gas-phase dissociative electron attachment e⁻ + iPrOH → (CH3)2COH + H⁻, parent molecule: isopropanol by CCSD(T)//ωB97X-D3(BJ) (remark: not checked against measurements) → thermochemical threshold energy at 0 K 3.27 eV
Si–S pair (neutral atoms, isolated), lowest electronic state found, relative to the separate atoms by scalar-relativistic r2SCAN (remark: not checked against measurements) → interaction energy (0.125 Å apart) 11284.2 eV, interaction energy (0.15 Å apart) 8263.9 eV, interaction energy (0.2 Å apart) 4797.7 eV, interaction energy (0.25 Å apart) 3015.4 eV, interaction energy (0.3 Å apart) 2031.6 eV, interaction energy (0.35 Å apart) 1457.2 eV
interstitial B at the Σ5 (210)[001] symmetric tilt grain boundary in CsCl-type NiAl, one solute atom per 0.73 nm² by r²SCAN (remark: not checked against measurements; the host has moments that may be an artifact) → Rice-Wang change in the work of separation per solute atom (negative if embrittling) (solute at its most stable site on either fracture surface) -0.18 eV, change in the work of separation per area (solute at its most stable site on either fracture surface) -0.04 J/m², free-surface segregation energy from an interstitial site in bulk NiAl (negative if bound) (solute at its most stable site on either fracture surface) -3.45 eV
bare Ir(111) surface, surface Ir atom (bonded to 9 Ir, and to O of the adsorbate; 0.1 Å above the adsorbate-free surface's top heavy atom; one of 2 alike) beside intact adsorbed O2, coverage 0.98 per nm² by PBEsol ΔSCF on r2SCAN+rVV10 geometries → core-level Ir 4f7/2 binding energy (from the Fermi level, calibrated to one measured line) 60.84 eV, core-level Ir 4f7/2 binding-energy shift (relative to the substrate's own line) 0.03 eV
MoF<sub>5</sub>/SiH<sub>3</sub>CH<sub>3</sub> thermal ALD of MoSi<sub>2</sub> (MoF<sub>5</sub> dosed first) on Si-terminated t-MoSi<sub>2</sub>(112) (t = tetragonal), doses: 10 Pa for 2 s then 100 Pa for 10 s, with 5 s purges by a mean-field microkinetic model on rev-vdW-DF2 (worse than guessing on published processes) (remark: this model missed its lab check; growth from the precursor alone may be false; saturation is unsure, as dense layers rebuild the surface; by-products leave only because the model's crowding weakens their binding; unlimited, CVD-like growth from an endless supply of gas, off the film's composition) → net Mo growth per cycle (200 °C) 2000 atoms/nm², net Si growth per cycle (200 °C) 0.00 atoms/nm²
free-standing ZrO<sub>2</sub> slab (parent phase: tetragonal P42/nmc, orientation: (100), cation layers: 8), indexed on a 3.6 × 3.6 × 5.2 Å cell, with 1 × (O added as a peroxide) on each face per 37 Å² cell by HSE06 on r2SCAN+rVV10 geometries (remark: not checked against measurements; it may have no barrier to the lower form; only metastable; the k-mesh can miss a band edge) → electron affinity (from the bulk band edge, mean of both faces) 1.96 eV
CH<sub>3</sub>-terminated amorphous SiO<sub>2</sub> (4.1 Si-CH<sub>3</sub> nm⁻²), Cl atom (bonded to Si of the surface) of reacted SiCl4 (split into Cl3Si (on O) and Cl (on Si)), coverage 0.69 per nm² by r2SCAN on r2SCAN+rVV10 geometries (remark: one small patch, and a learned potential made the glass; other products may be lower) → Bader charge of Cl (ground state) -0.77 e, Bader charge of Cl (with the core hole, counting its charge) 0.04 e, adsorbate's gain of Bader electrons with the core hole (which overstates the charge transfer) 0.19
one Fe atom on free-standing monolayer 1H-MoS2 with a 21.8° tilt boundary of pentagons and heptagons, with S-S bonds by RPBE on r2SCAN+rVV10 geometries (remark: not checked against measurements; leaving the opening costs more) → barrier to pass through the sheet from its deepest site 0.96 eV
elemental silicon, point defect Ba<sub>Si</sub> by r²SCAN → distance from the Ba atom to its nearest neighbour, Si (charge +1) 2.86 Å, displacement of the Ba atom from the lattice site (charge +1) 1.19 Å, distance from the Ba atom to its nearest neighbour, Si (charge 0) 2.88 Å, displacement of the Ba atom from the lattice site (charge 0) 1.18 Å, distance from the Ba atom to its nearest neighbour, Si (charge -1) 3.00 Å, displacement of the Ba atom from the lattice site (charge -1) 1.14 Å
free-standing HfO<sub>2</sub> slab (parent phase: tetragonal P42/nmc, orientation: (110), cation layers: 6), indexed on a 3.6 × 3.6 × 5.2 Å cell, with 2 HCl taken up on each face per 26 Å² cell by r2SCAN on r2SCAN+rVV10 geometries (remark: not checked against measurements; it may have no barrier to the lower form; the bare film was held to its symmetry; only metastable) → energy change from the bare film (per HCl taken up, negative if favorable) -1.586 eV
H2O/2OH defect from one additional water molecule in a-InGaZnO<sub>4</sub> (3 K/ps quench), at a site beside a void where it rests at charge 0 as two hydroxyls, with O bonded to Ga at 1.91 Å, Zn at 2.01 Å, Zn at 2.09 Å, and O bonded to Ga at 2.01 Å, In at 2.26 Å, Fermi level at the conduction band minimum, against water vapour by HISS (remark: a learned potential made the glass; not checked against measurements, and a related check on crystals missed; without dispersion; one site in one model) → formation energy (charge 0) -1.23 eV
monoclinic (P21/c) HfO2 with Yb on 6.25% of the cation sites and compensating vacancies on 1.56% of the O sites, stress-free, one quasi-random Hf30Yb2O63 cell by HSE06 on r2SCAN+rVV10 geometries (remark: not checked against measurements; 4f levels left out) → computed band gap (counting any defect levels) 5.1 eV
fluorinated wurtzite ZnO(10-10) with 11.9 F/nm², ligand transfer F* + AlCl(CH3)2 → CH3* + AlFCl(CH3), which hands CH3 to a top Zn atom (originally bonded to 4 F and 1 O), 1.34 nm² cell by r2SCAN+rVV10 (remark: this method missed its lab check on barriers; a higher saddle may lie on the way; a lower path may exist; the surface is metastable, as it has a lower form) → activation barrier (from the adsorbed state) 1.10 eV, transition-state energy (relative to the separated reactants) -0.94 eV, reverse barrier (from the adsorbed products) 1.45 eV, overall barrier (largest rise from any state to a later one, desorption included) 2.01 eV
gaseous TiCl2(OtBu), name: (tert-butoxo)dichlorotitanium by ωB97M-V//ωB97X-D3(BJ) → Ti 3d share of the extra electron's orbital in the relaxed anion 85 %, Cl 3p share of the extra electron's orbital in the relaxed anion 9 %, share of the extra electron's orbital in the relaxed anion that lies outside the free atoms' occupied shells 6 %, root-mean-square radius of the extra electron's orbital in the relaxed anion 1.2 Å
reaction [Au(H<sub>2</sub>O)<sub>4</sub>]³⁺ + NH<sub>3</sub> ⇌ [Au(NH<sub>3</sub>)(H<sub>2</sub>O)<sub>3</sub>]³⁺ + H<sub>2</sub>O in aqueous solution by ωB97M-V/C-PCM//B3LYP-D4 with no outer waters (remark: the same calculation in ωB97M-V/SMD missed its lab check) → log10 of the binding constant at 25 °C 27.0
wurtzite GaN in P63mc, Pb on Ga's site, in its lowest form at each charge by r²SCAN (remark: not checked against measurements) → transition level above valence band (0/-1) 2.29 eV, pressure coefficient of the transition level's height above the valence band (0/-1) 31 meV/GPa, pressure coefficient of the transition level's depth below the conduction band (0/-1) 5 meV/GPa
amorphous In-Ga-Zn oxide (In:Ga:Zn = 4:2:3), Zn atom (bonded to 4 O; 3.19 Å from the defect) at an O vacancy holding one H (charge -1; as H on metal; the missing O was bonded to 2 In and 2 Zn; nearest metals Zn at 1.8 Å, Zn at 1.9 Å, In at 2.1 Å, In at 2.5 Å and Zn at 3.6 Å) by r²SCAN (remark: such values missed their lab check; a learned potential made the glass; it may ionize in a larger cell; metals trap two of the electrons, and in HSE06 such forms are almost never as stable as charge +1; the sign means little, as η is near 1) → quadrupole coupling C_Q of ⁶⁷Zn 18.5 MHz, field-gradient asymmetry η 0.91
orthorhombic antipolar Hf<sub>0.25</sub>Zr<sub>0.75</sub>O<sub>2</sub> (space group No. 61, Pbca) containing cerium on 6.25% of its cation sites, stress-free, one quasi-random Zr23Hf7Ce2O64 cell by r2SCAN+rVV10 → mean Bader charge of Ce 2.41 e, mean Bader charge of Zr 2.69 e, mean Bader charge of Hf 2.73 e, mean Bader charge of O -1.34 e
beta-trisilicon tetranitride, H<sub>i</sub>–C<sub>Si</sub> complex, net spin 0 μB at charge -1 and 1 μB at charge -2 by DD-r2SCAN (remark: it has rearranged away from the named sites; one charge is never the lowest (negative U); one vibration describes it poorly; from an extrapolated curve; such values missed their lab check) → Huang Rhys factor (charge -2, from the geometry of charge -1) 52
bare W(110), reaction MoOF4 → MoOF3* + F* at a full inhibitor layer of acetylacetone (enol) (bound by Hacac → C5H7O2* + ½ H2; 2.7 per nm²), 1.48 nm² cell by r2SCAN+rVV10 (remark: other bonds change too) → reacting Mo-F distance at the transition state 2.57 Å, reacting Mo-W distance at the transition state 2.66 Å, reacting F-W distance at the transition state 2.05 Å
the aqueous equilibrium [Zn(H2O)6]²⁺ + CN⁻ ⇌ [Zn(CN)(H2O)5]⁺ + H2O, ligand, in any protonation state: cyanide by ωB97M-V/C-PCM//B3LYP-D4 with no outer waters (remark: the same calculation in ωB97M-V/SMD missed its lab check) → log10 of the binding constant at 25 °C 10.5
amorphous In-Zn oxide (In:Zn = 1:2), O atom (bonded to 4 Zn; 2.90 Å from the defect) at interstitial H (charge +1; as a hydroxyl; nearest metals Zn at 2.4 Å, Zn at 2.6 Å, Zn at 2.6 Å, In at 2.7 Å and Zn at 2.8 Å) by HSE06 on r2SCAN geometries (remark: such values missed their lab check; a learned potential made the glass) → quadrupole coupling C_Q of ¹⁷O 2.45 MHz
polar dissociation of an isolated In(SiCl<sub>3</sub>)Cl<sub>2</sub> molecule to InCl<sub>2</sub>⁻ and SiCl<sub>3</sub>⁺ by electron impact by ωB97M-V//ωB97X-D3(BJ) (remark: not checked against measurements) → thermochemical threshold energy at 0 K 7.02 eV
gaseous InF3(C2H4)⁺, doublet, rearranged, cation of: (ethylene)trifluoroindium by ωB97X-D3(BJ) → Hirshfeld charge on the In atom 1.05 e, least positive Hirshfeld charge on one F atom -0.26 e, most positive Hirshfeld charge on one F atom -0.04 e, Hirshfeld spin population on the In atom 0.11, Hirshfeld spin population on each F atom 0.04
F_O defect in a-In-Ga-O (In/Ga = 3/1), Fermi level at the conduction band minimum, against ½F2 and ½O2 by HSE06 (relaxed in HSE06) (remark: a learned potential made the glass; not checked against measurements; some sites trap no further electrons; some of its traps are shallow in r2SCAN, and may ionise in a larger cell) → standard deviation over sites of the formation energy (charge -1) 0.72 eV
reaction SiF<sub>2</sub>CH<sub>3</sub>* → CH<sub>3</sub>* + SiF<sub>2</sub>* on Ni-terminated δ-Ni<sub>2</sub>Si(100) (axes b < a < c) by optB88-vdW//rev-vdW-DF2 (remark: not checked against measurements) → reaction energy (each species adsorbed separately) 0.34 eV
Ba-doped monoclinic Hf<sub>0.5</sub>Zr<sub>0.5</sub>O<sub>2</sub> (P21/c) with Ba on 3.12% of cation sites and charge-compensating vacancies on 1.56% of O sites, stress-free, one quasi-random Zr16Hf15BaO63 cell by r2SCAN+rVV10 (remark: not checked against measurements) → energy relative to the polar Pca21 phase -23.2 meV per formula unit
cobalt monoboride in #62, r2SCAN structure, axes b < c < a by LAK (remark: it has a gap, or nearly one, in some functional, so may be no metal) → ballistic conductance per area (across the (111) plane) 0.0566 ×10¹⁵ S/m²
gaseous Co(CO), name: carbonylcobalt by ωB97M-V//ωB97X-D3(BJ) (remark: spin-contaminated) → ground-state spin multiplicity 2
gaseous IrMe(CO), name: carbonyl(methyl)iridium by ωB97X-D3(BJ) → zero-point energy 1.210 eV, lowest harmonic wavenumber 127 cm-1, highest harmonic wavenumber 3136 cm-1
gallium monoarsenide in #216, extrinsic-type stacking fault on the (111) plane, repeated every 52 Å by TASK on r2SCAN geometries (remark: not checked against measurements; a shift away from the gap comes only from the repetition) → computed band gap narrowing 0.006 eV, valence band edge relative to the perfect crystal's 0.017 eV, conduction band edge relative to the perfect crystal's 0.011 eV
Ne–Sn pair (neutral atoms, isolated), lowest electronic state found, head-on collision, by centre-of-mass energy by scalar-relativistic PBE0 (remark: not checked against measurements) → distance of closest approach (at 1000 eV) 0.4978 Å, distance of closest approach (at 3000 eV) 0.3282 Å